Computed values

A vacancy of Si next to interstitial O in beta-Si3N4 (space group P63/m) (charge -3, spin 1/2, about Cs symmetry, nucleus: O with 1 N at 1.33 Å, part of the defect and with the most spin) was studied in HSE, where its isotropic part of the ¹⁷O hyperfine tensor equals -54.6 MHz, its oxygen-17 anisotropic hyperfine constant b, defined by A∥ = a + 2b equals -104 MHz, its e²qQ/h for ¹⁷O equals 15.8 MHz, its asymmetry parameter of the electric-field-gradient (EFG) tensor equals 0.45, its local spin population from Voronoi analysis equals 0.606 electrons and its integrated s spin density inside the atomic PAW sphere equals 0.011 electrons.